Q: What does r2SCAN with spin–orbit coupling give for Na2Cu2ZrS4 in C2/m?
A: The energy separation of the spin-split valence bands is 0.00 meV, the k-linear spin-splitting coefficient of the valence band is 0.00 eV Å, the spin-splitting energy ΔE (CB) is 0.00 meV and the coefficient α of the linear-in-k spin splitting in the conduction band is 0.00 eV Å.

Task: estimate the r2SCAN with spin–orbit coupling result for Mg2Al4Si5O18 in No. 1.
Answer: energy separation of the spin-split valence bands 0.00 meV and spin-splitting energy ΔE (CB) 0.00 meV

Task: estimate the r2SCAN with spin–orbit coupling result for wurtzstannite Cu2HgGeS4.
Answer: energy separation of the spin-split valence bands 0.00 meV, k-linear spin-splitting coefficient of the valence band 0.06 eV Å, spin-splitting energy ΔE (CB) 0.00 meV and coefficient α of the linear-in-k spin splitting in the conduction band 0.07 eV Å

Task: estimate the r2SCAN with spin–orbit coupling result for orthorhombic SrSnO3 in No. 62.
Answer: energy separation of the spin-split valence bands 0.00 meV, k-linear spin-splitting coefficient of the valence band 0.00 eV Å, spin-splitting energy ΔE (CB) 0.00 meV and coefficient α of the linear-in-k spin splitting in the conduction band 0.00 eV Å

Q: What does r2SCAN with spin–orbit coupling give for CaYCuSe3 in P21/m?
A: The energy separation of the spin-split valence bands is 0.00 meV, the k-linear spin-splitting coefficient of the valence band is 0.00 eV Å, the spin-splitting energy ΔE (CB) is 0.00 meV and the coefficient α of the linear-in-k spin splitting in the conduction band is 0.00 eV Å.

Q: What does r2SCAN with spin–orbit coupling give for TlCaLaCl6 in No. 163?
A: The energy separation of the spin-split valence bands is 0.00 meV, the k-linear spin-splitting coefficient of the valence band is 0.00 eV Å, the spin-splitting energy ΔE (CB) is 0.00 meV and the coefficient α of the linear-in-k spin splitting in the conduction band is 0.00 eV Å.

Q: What does r2SCAN with spin–orbit coupling give for SrNbO2N in No. 132?
A: The energy separation of the spin-split valence bands is 0.00 meV, the k-linear spin-splitting coefficient of the valence band is 0.00 eV Å, the spin-splitting energy ΔE (CB) is 0.00 meV and the coefficient α of the linear-in-k spin splitting in the conduction band is 0.00 eV Å.

Q: What does r2SCAN with spin–orbit coupling give for KTl2GaI4 in No. 10?
A: The energy separation of the spin-split valence bands is 0.00 meV, the k-linear spin-splitting coefficient of the valence band is 0.00 eV Å, the spin-splitting energy ΔE (CB) is 0.00 meV and the coefficient α of the linear-in-k spin splitting in the conduction band is 0.00 eV Å.

Task: estimate the r2SCAN with spin–orbit coupling result for RbLaPd2H6 in No. 15.
Answer: energy separation of the spin-split valence bands 0.00 meV, k-linear spin-splitting coefficient of the valence band 0.00 eV Å, spin-splitting energy ΔE (CB) 0.00 meV and coefficient α of the linear-in-k spin splitting in the conduction band 0.00 eV Å

Q: What does r2SCAN with spin–orbit coupling give for Rb3Mg2Br7 in No. 65?
A: The energy separation of the spin-split valence bands is 0.00 meV, the k-linear spin-splitting coefficient of the valence band is 0.00 eV Å, the spin-splitting energy ΔE (CB) is 0.00 meV and the coefficient α of the linear-in-k spin splitting in the conduction band is 0.00 eV Å.

Task: estimate the r2SCAN with spin–orbit coupling result for NaInP2O7 in C2.
Answer: energy separation of the spin-split valence bands 0.00 meV and spin-splitting energy ΔE (CB) 0.00 meV

Task: estimate the r2SCAN with spin–orbit coupling result for Sr3CaH4Br4 in P4mm.
Answer: energy separation of the spin-split valence bands 0.00 meV and spin-splitting energy ΔE (CB) 0.00 meV

Q: What does r2SCAN with spin–orbit coupling give for C22H22N2O6 in No. 2?
A: The energy separation of the spin-split valence bands is 0.00 meV, the k-linear spin-splitting coefficient of the valence band is 0.00 eV Å, the spin-splitting energy ΔE (CB) is 0.00 meV and the coefficient α of the linear-in-k spin splitting in the conduction band is 0.00 eV Å.

Q: What does r2SCAN with spin–orbit coupling give for C5H8ClN5O6 in No. 2?
A: The energy separation of the spin-split valence bands is 0.00 meV, the k-linear spin-splitting coefficient of the valence band is 0.00 eV Å, the spin-splitting energy ΔE (CB) is 0.00 meV and the coefficient α of the linear-in-k spin splitting in the conduction band is 0.00 eV Å.

Q: What does r2SCAN with spin–orbit coupling give for La2Hf2O5Te2 in No. 139?
A: The energy separation of the spin-split valence bands is 0.00 meV, the k-linear spin-splitting coefficient of the valence band is 0.00 eV Å, the spin-splitting energy ΔE (CB) is 0.00 meV and the coefficient α of the linear-in-k spin splitting in the conduction band is 0.00 eV Å.

Q: What does r2SCAN with spin–orbit coupling give for Se2S in No. 4?
A: The energy separation of the spin-split valence bands is 150 meV and the spin-splitting energy ΔE (CB) is 88 meV.